Simulation summary

At the r2SCAN on HSE06 geometries level, Tc on Zr's site in monoclinic ZrO2 (space group P21/c) (charge -3, spin 1, about C1 symmetry, nucleus: Tc with 4 O at 1.98 to 2.13 Å and 2 Zr at 2.71 to 2.75 Å, part of the defect and with the most spin) (remark: not checked against measurements; this charge is never the stable one; the ground state is unsure) shows a quadrupole coupling eQVzz/h of ⁹⁹Tc of -25.5 MHz.
According to DD-PBE0 on HSE06 geometries, technetium on the hafnium site in m-HfO2 (charge +2, spin 1/2, about C1 symmetry, nucleus: Tc with 7 O at 1.82 to 2.27 Å, part of the defect and with the most spin) (remark: not checked against measurements) has a quadrupole coupling eQVzz/h of ⁹⁹Tc of 62.7 MHz.